DFT results

[r²SCAN+rVV10] monoclinic CsPb₃Br₇ [C2/m]: pressure coefficient of the band gap dE_g/dP = -42.7 meV/GPa, computed dE_g/d ln V = 0.95 eV, computed volume deformation potential of the minimum direct band gap = 1.32 eV, K = 22.2 GPa
[r2SCAN meta-GGA] monoclinic TlPb₂InF₈ [P2/m]: splitting of the top two valence bands = 0.72 eV
[r2SCAN meta-GGA] hexagonal Sc₂CuAs₂ [P6₃/mmc]: closest Cu–As contact distance = 2.30 Å, closest Sc–As contact distance = 2.71 Å
[HSE06 hybrid DFT] BaYCl5 [C2/c]: computed band gap Eg = 5.57 eV
[r²SCAN+rVV10] tetragonal Tl₄GaBr₅ [I4/mmm]: convex hull distance ΔE_hull = 80 meV/atom, cohesive energy of the solid = 2.81 eV per atom, theoretical density = 6.15 g/cm^3, SOC-corrected formation energy = -0.755 eV per atom
[r2SCAN meta-GGA] Pt3Al2 [I4/mmm]: closest Pt–Al contact distance = 2.53 Å
[r2SCAN meta-GGA] hexagonal Zr₂NiAs₂ [P6₃/mmc]: reflectance dip wavelength = 500 nm, R_min at the reflectivity dip = 42 %
[r2SCAN meta-GGA] Np(BF4)3 [P63/m]: convex hull distance ΔE_hull = 0.0 meV/atom, cohesive energy of the solid = 5.44 eV per atom, theoretical density = 3.97 g/cm^3, SOC-corrected formation energy = -3.332 eV per atom
[r2SCAN meta-GGA] orthorhombic BaCo₂Al₃ [Cmcm]: formation energy from the elements = -0.29 eV per atom
[r2SCAN meta-GGA] tetragonal Sr₂NiPtN [P4/mmm]: volume-specific absorption cross-section σ_abs/V of a small sphere in H₂O (400–700 nm) = 20 μm²/μm³, volume-specific absorption cross-section σ_abs/V of a small sphere in H₂O (700–1350 nm) = 4.2 μm²/μm³
[r2SCAN meta-GGA] tetragonal Y₃HfRh₄ [P4/mmm]: reflectance dip wavelength = 440 nm, R_min at the reflectivity dip = 33 %
[r2SCAN meta-GGA] tetragonal Sr₃ZnON₂ [P4/mmm]: average QTAIM charge of Sr = 1.48 e, average QTAIM charge of Zn = 0.51 e, average QTAIM charge of O = -1.52 e, average QTAIM charge of N = -1.72 e
[r2SCAN meta-GGA] Ca2LaZn2 [Cmcm]: mean Ca Bader volume = 20.1 Å³, mean La Bader volume = 36.1 Å³, mean Zn Bader volume = 33.2 Å³
[r2SCAN meta-GGA] tetragonal SrCa₂Mg₃ [P4/mmm]: magnitude of e²qQ/h at the Ca site = 0.300 MHz, highest NQR transition frequency for Ca = 0.064 MHz
[r2SCAN meta-GGA] rhombohedral BiSc₃(BO₃)₄ [R32]: pressure coefficient of the band gap dE_g/dP = 28.3 meV/GPa, computed dE_g/d ln V = -4.37 eV, K = 155 GPa
[r2SCAN meta-GGA] hexagonal Ba₃AlN₃ [P6₃/m]: magnitude of e²qQ/h at the Al site = 24.8 MHz, highest NQR transition frequency for Al = 7.45 MHz, principal component of the electric field gradient at the nitrogen site = -1.94 ×10²¹ V/m², N-site field-gradient asymmetry parameter = 0.17, magnitude of e²qQ/h at the N site = 0.957 MHz, highest NQR transition frequency for N = 0.758 MHz